Simulation summary

Compound, Symmetry, System, Functional, Remark, Result
AlNbHf2, Cmcm, "H_i⁰, supercell size: 32 atoms, reference: pure elements", GGA-PBEsol, -, defect formation energy -0.26 eV
Hf2SrN3, Immm, "V_N⁰ (4-fold site), supercell size: 30 atoms, reference: pure elements", rev-vdW-DF2, doubtful: it includes the strain energy of another functional's geometry, defect formation energy 4.46 eV
TiHf3S4Se4, Pm, "freestanding sheet, 1 monolayer", r2SCAN+rVV10, -, electron affinity 5.39 eV
ZnNi2SrF8, Cmmm, "H_F (next to 2 Ni and 1 Zn), 1/32 substitution", r²SCAN, -, net spin moment of the cell 16 μB; largest spin moment on one atom 1.760 μB
γ′-AlCu3, -, "Na_Al, dopant: Na, 25%", HSE, -, density of states within about 0.4 eV of the Fermi level 0.237 states/eV per atom
Sr2AsI, R-3m, "(11-20) surface, 13.7 Å film", HSE, -, calculated smallest direct gap 1.705 eV
Bi5InAu6, R32, -, TM, doubtful: it includes the strain energy of another functional's geometry, energy of formation -0.02 eV/atom
Sc4FeGa3, P4/mmm, "(110) surface, 11.3 Å film", r2SCAN+rVV10, -, work function 3.96 eV